{"formula": "gaseous IrH", "case": "name: iridium monohydride", "xc": "G0W0@ωB97X-D3(BJ)//ωB97X-D3(BJ)", "remark": "not checked against measurements", "binding energy of occupied level 1 (counted from the highest, with levels of like energy grouped) [eV]": 8.2, "binding energy of occupied level 2 (counted from the highest, with levels of like energy grouped) [eV]": 8.5, "binding energy of occupied level 3 (counted from the highest, with levels of like energy grouped) [eV]": 9.1, "binding energy of occupied level 4 (counted from the highest, with levels of like energy grouped) [eV]": 9.3, "binding energy of occupied level 5 (counted from the highest, with levels of like energy grouped) [eV]": 10.1, "binding energy of occupied level 6 (counted from the highest, with levels of like energy grouped) [eV]": 12.2}